rev-vdW-DF2//r2SCAN+rVV10 gives SiMe3(NEt2) adsorbed on amorphous SiO2 with 4.1 OH per nm² (coverage 0.69 per nm², reacted: SiC7H20N (with H from the surface, unbound)) (remark: the same calculation in r2SCAN+rVV10 missed its lab check; one small patch, and a learned potential made the glass; the surface is metastable, as it has a lower form; other products may be lower) an adsorption energy of the reacted state relative to the gas-phase molecule (negative if exothermic) of -1.09 eV.
rev-vdW-DF2//r2SCAN+rVV10 predicts that benzaldehyde adsorbed on Si(100)-(2×1), with one Cl on each dimer atom (coverage 0.85 per nm², reacted: its O on 1 Si, 1 of its C on 1 Si, inserted into a surface bond, and in the surface 1 Si-Si bond opened) (remark: not checked against measurements; other products may be lower) has an adsorption energy of the reacted state relative to the gas-phase molecule (negative if exothermic) of -0.78 eV.
r2SCAN+rVV10 predicts that CF$_{2}$ on aminated monoclinic-phase HfO$_{2}$(001), 3.8 μ₂-NH$_{2}$ and 3.8 μ₂-OH per nm² (coverage 0.95 per nm², reacted: CHF2 (with H from the surface, on N)) (remark: not checked against measurements; the surface is metastable, as it has a lower form; other products may be lower) has an adsorption energy of the reacted state relative to the gas-phase molecule (negative if exothermic) of -2.89 eV.
rev-vdW-DF2//r2SCAN+rVV10 gives SiH$_{2}$ adsorbed on the clean α-Al$_{2}$O$_{3}$(0001) surface (coverage 0.73 per nm², reacted: split into Si (on O) and 2 × H (on Al), 2 Si-H bonds opened) (remark: not checked against measurements; other products may be lower) an adsorption energy of the reacted state relative to the gas-phase molecule (negative if exothermic) of -3.47 eV.
r2SCAN+rVV10 gives Ti(NMe2)4 adsorbed on Mo(110), with half a layer of O in threefold hollows (2×1) (coverage 0.89 per nm², reacted: split into TiC6H18N3 (on Mo and O) and C2H6N (on Mo), 1 Ti-N bond opened) (remark: not checked against measurements; other products may be lower) an adsorption energy of the reacted state relative to the gas-phase molecule (negative if exothermic) of -3.03 eV.
r2SCAN+rVV10 predicts that butanal adsorbed on Ru(0001), with a full layer of H in fcc hollows (coverage 0.99 per nm², reacted: C4H9O (with H from the surface, on Ru)) (remark: not checked against measurements; other products may be lower) has an adsorption energy of the reacted state relative to the gas-phase molecule (negative if exothermic) of -1.18 eV.